DFT results

Q: What does r2SCAN give for the (2 1 1) surface plane of PbLa<sub>7</sub>GaAl<sub>7</sub>O<sub>24</sub> (P1, triclinic)?
A: The surface formation energy is 1.54 J m⁻².

Task: estimate the r2SCAN result for the (1 1 1) surface plane of Pt<sub>11</sub>Ge<sub>6</sub> (Amm2, orthorhombic).
Answer: surface formation energy 1.21 J m⁻²

Task: estimate the r²SCAN with the RPA's correction result for a neutral vacancy on the O sublattice (V<sub>O</sub>) in NbO(AsO<sub>4</sub>) (Cc, monoclinic).
Answer: RPA-corrected oxygen vacancy formation energy 2.62 eV

Task: estimate the r²SCAN+rVV10, against HSE06's band edges result for Sb on the Te site (Sb<sub>Te</sub>) in MgBeTe<sub>2</sub> (Pna2<sub>1</sub>, orthorhombic).
Answer: defect donor level below the conduction band edge 2.81 eV, acceptor ionisation energy (E<sub>A</sub> − E<sub>V</sub>) 0.99 eV, deepest defect level measured from the nearest band edge 0.99 eV, photon energy at the acceptor emission maximum 2.01 eV and defect capture barrier E<sub>b</sub> (classical) 3.85 eV

Task: estimate the r²SCAN+rVV10 result for the (211) surface of Be(NO3)2 (I-42d) (remark: may be polar).
Answer: surface formation energy 0.34 J m⁻²

Q: What does r²SCAN+rVV10 give for Ac<sub>4</sub>PoTe<sub>5</sub> (P2<sub>1</sub>/c, monoclinic)?
A: The mass per unit volume is 7.69 g/cc, the E<sub>compound</sub> − E<sub>competing</sub> phases is 4 meV per atom and the atomisation energy per atom is 4.90 eV per atom.

Task: estimate the HSE06 result for La<sub>2</sub>ZnO<sub>4</sub> (I4/mmm, tetragonal).
Answer: calculated band gap 2.13 eV

Task: estimate the HSEsol result for BeAl<sub>2</sub>SnN<sub>4</sub> (Pmn2<sub>1</sub>, orthorhombic).
Answer: calculated E<sub>g</sub> (direct) 3.96 eV, mass per unit volume 4.71 g/cc and E<sub>compound</sub> − E<sub>competing</sub> phases 43 meV per atom

Q: What does r²SCAN+rVV10 give for ordered SnTe<sub>0.5</sub>S<sub>0.5</sub> (P2<sub>1</sub>/m, monoclinic)?
A: The formation energy is -0.37 eV per atom.

Q: What does r2SCAN give for VMoC<sub>2</sub> (P6<sub>3</sub>/mmc, hexagonal)?
A: The maximum local moment m<sub>max</sub> is 0.77 Bohr magnetons, the saturation magnetisation μ_0M_s is 0.30 T, the absolute DOS spin polarization at E<sub>F</sub> is 90 % and the min(E<sub>non</sub>-FM) − E<sub>FM</sub> is 33 meV per magnetic atom.

Q: What does r²SCAN+U give for the (0 1 0) surface plane of ordered Mg<sub>0.75</sub>Cd<sub>0.25</sub>VF<sub>4</sub> (Imm2, orthorhombic)?
A: The surface formation energy is 0.73 J m⁻².

Task: estimate the r2SCAN result for ScHf<sub>2</sub>N (C222<sub>1</sub>, orthorhombic).
Answer: atomic volume 17.6 Å3/atom